formula	space group	case	method	remark	result
tetragonal ordered Al<sub>0.5</sub>Ga<sub>0.5</sub>N	P4/mmm, no. 123	-	GW (G₀W₀@PBE)	-	calculated E<sub>gap</sub> 2.39 eV
orthorhombic ordered Sn<sub>0.5</sub>Si<sub>0.5</sub>O<sub>2</sub>	C222<sub>1</sub>, no. 20	phosphorus dopant on an oxygen site (site 1 of 2), with 6.25% phosphorus	HSE06@PBE	-	calculated widest band gap in the vicinity of the Fermi level 2.478 eV; calculated E<sub>LUMO</sub> − E<sub>HOMO</sub> 2.478 eV; M<sub>tot</sub> per cell 1 μB; maximum spin magnetic moment on a single atom 0.315 μB
rhombohedral LiSr<sub>3</sub>SbO<sub>6</sub>	R-3c, no. 167	neutral lithium-on-strontium antisite defect, simulation box of 44 atoms	GGA-PBE	-	M<sub>tot</sub> per cell 1 μB; maximum spin magnetic moment on a single atom 0.066 μB
rock-salt hafnium(IV) carbide(001) surface	Fm-3m, no. 225	thickness t = 11.5 Å	r²SCAN	-	calculated E<sub>gap</sub> 0.00 eV
In3AlPAs3	P3m1	neutral Al-on-P antisite, 32-atom cell	PBE+D3	-	calculated E<sub>LUMO</sub> − E<sub>HOMO</sub> 0.000 eV
hexagonal ordered K<sub>0.5</sub>Na<sub>0.5</sub>Au<sub>2</sub>	P6<sub>3</sub>mc, no. 186	-	GGA-PBE	-	volume per atom 22.3 Å³ per atom
rhombohedral LaAlO3	R-3c	(11-20) surface, 5.4 Å film	PBE+D3	doubtful: it includes the strain energy of another functional's geometry	specific surface energy 1.51 J/m^2
Ti4NiPt3Si4	P-43m	-	GGA-PBEsol	doubtful: it includes the strain energy of another functional's geometry	heat of formation -0.92 eV/atom